DFT results

* HNaO$_{7}$P$_{2}$Zn [#2], +3% uniaxial strain along [100]: GGA-PBE theoretical E$_{g}$ (direct) 4.542 eV
* ordered Tl$_{3}$Si$_{0.5}$Ge$_{0.5}$F$_{7}$ [#65], at 4.5 GPa: r²SCAN unit-cell parameter a 10.75 Å, lattice parameter b 10.78 Å, lattice parameter c 5.796 Å, crystallographic density D$_{x}$ 7.877 g/cc, avg. NN distance r$_{NN}$ 2.103 Å, minimum first-shell distance around Si 1.691 Å
* ordered Zr$_{0.5}$Ti$_{0.5}$H$_{2}$ [#12], -2% biaxial strain in the (001) plane: GGA-PBE DOS at E$_{F}$ 0.351 states/eV per atom, energy difference ΔE with respect to the unstrained lattice 2.495 meV atom⁻¹, average in-plane normal stress (+ tensile, − compressive) -1.961 GPa
* LuSeF [R-3m]: GGA-PBEsol volume 20 Å³ per atom
* Pb3Ga8 [Immm]: rev-vdW-DF2 density of states within about 0.4 eV of the Fermi energy 0.394 states/eV per atom
* AlAs: LDA theoretical E$_{g}$ (direct) 1.961 eV; vs measured: smallest direct gap 3.14 eV (zincblende, 300 K, transmission)
* ordered AlP$_{0.5}$Sb$_{0.5}$ [#115], +2.4% shear strain between [110] and [001]: HSE06@PBE theoretical bandgap energy 1.2 eV
* cubic perovskite AlBiO$_{3}$: GGA-PBE crystallographic density D$_{x}$ 8.649 g/cc, avg. NN distance r$_{NN}$ 2.053 Å, unit-cell parameter a 3.792 Å, average Al-site bond length (6 nearest neighbors) 1.896 Å; vs measured: AlBiO3 (perovskite, R3c): density 8.201 g/cm³ (from unit-cell volume)
* BrNTi$_{2}$ [#25], -0.75% biaxial strain in the (001) plane: GGA-PBE unit-cell parameter a 3.012 Å, lattice parameter b 3.119 Å, lattice parameter c 6.024 Å, crystallographic density D$_{x}$ 5.565 g/cc, avg. NN distance r$_{NN}$ 2.291 Å, minimum first-shell distance around Br 2.672 Å
* ordered Ga$_{0.5}$Al$_{0.5}$N [#156]: GGA-PBE (remark: without LO-TO splitting) maximum zone-center phonon frequency (no LO-TO splitting) 688 cm⁻¹
* Na2SiO3 [Cmc21], +2% biaxial strain in the (010) plane, other dimensions held: GGA-PBEsol (remark: without LO-TO splitting) maximum zone-center phonon frequency (no LO-TO splitting) 983 cm⁻¹
* AlCuNi [#156], +1.2% biaxial strain in the (10-10) plane: PET-OMAD-S (machine-learned potential) volume 12 Å³ per atom
* ZrVCSi [R3m]: r²SCAN volume 14 Å³ per atom
* AgFe$_{4}$InO$_{8}$ [#216]: GGA-PBE (remark: not the ground state; doubtful: the average over energy may be far from the value at the Fermi level itself, and can even change the other way) density of states within about 0.4 eV of the Fermi energy 0.761 states/eV per atom, DOS spin polarization near E$_{F}$ -0.96 %
* TlCuSnN2 [P-4m2]: GGA-PBEsol enthalpy of formation 0.6 eV atom⁻¹
* O$_{2}$PbSeTi [#123]: r²SCAN volume 16 Å³ per atom
* Hf3Nb3Al2C4 [P3m1], at 4 GPa: GGA-PBEsol density of states within about 0.4 eV of the Fermi energy 0.317 states/eV per atom
* Al$_{3}$N$_{8}$Ta$_{3}$ [#174]: LDA unit-cell parameter a 8.244 Å, lattice parameter c 3.253 Å, crystallographic density D$_{x}$ 6.381 g/cc, avg. NN distance r$_{NN}$ 1.864 Å, minimum first-shell distance around Ta 1.875 Å, distance from Ta to its farthest first-shell neighbor 1.982 Å
* Mn$_{3}$Ni$_{4}$O$_{12}$Sr [#204]: PBE+U theoretical gap between occupied and unoccupied bands at the sampled k-points (may overestimate the band gap, reported as 0 below 0.1 eV) 0.00 eV
* CoNNi$_{3}$ [#160]: GGA-PBE volume 11 Å³ per atom
* GaGe$_{2}$SbTe$_{5}$ [#156], -1% biaxial strain in the (0001) plane: rev-vdW-DF2 volume 28 Å³ per atom
* HfS$_{2}$Se$_{2}$Sn [#156], +3% biaxial strain in the (0001) plane: GGA-PBE theoretical E$_{g}$ (direct) 1.299 eV
* KLaPt$_{2}$Sb$_{2}$ [#25], -1.5% biaxial strain in the (001) plane, other dimensions held: PET-OMat-S (machine-learned potential) energy difference ΔE with respect to the unstrained lattice 4.654 meV atom⁻¹, average in-plane normal stress (+ tensile, − compressive) -1.908 GPa
* SnGe [P-3m1]: PET-MAD-S 1.6 (machine-learned potential) volume 29 Å³ per atom